Computed values

At the rev-vdW-DF2 level, Al(C2H5)Cp adsorbed on Al/Ni-terminated NiAl(110) shows a nearest surface Ni distance from adsorbate Al of 2.43 Å, a shortest Al_ads–Al_surf distance of 2.82 Å, a maximum Al–C bond distance in the adsorbate of 2.13 Å and a maximum C-C bond length within the adsorbate of 1.53 Å.